First-principles data

PW91 predicts that the (001) facet of FeNi4 in #71 (6.1-Å-thick slab) has a net spin moment of 1.03 Bohr magnetons per atom. DFT (PBE) gives a substitutional Mo impurity at the Mn site (Mo_Mn) (site 1 of 3) in Mn5O8 in #12 (substituted fraction x = 1/10) an a-axis lattice constant of 9.833 Å, a lattice constant b of 5.734 Å, a lattice parameter c of 5.307 Å, an average distance from the impurity site to the 5 nearest atoms of 1.905 Å and a relative change in volume per atom of 9.667 %. DFT (PBE) predicts that As substituting for Si in tetragonal WSi2 in I4/mmm (5.56% As) has an a-axis lattice constant of 3.239 Å, a lattice parameter c of 7.901 Å, an average distance from the impurity site to the 10 nearest atoms of 2.668 Å and a relative change in volume per atom of 0.986 %. r²SCAN+rVV10 predicts that a neutral Ge-on-Sn antisite defect (Ge_Sn) (site 2 of 2) in SnGe2 in #156 (24-site supercell, μ_Sn at the Sn-rich limit) (remark: doubtful: it includes the strain energy of another functional's geometry) has a defect formation energy of -0.04 eV.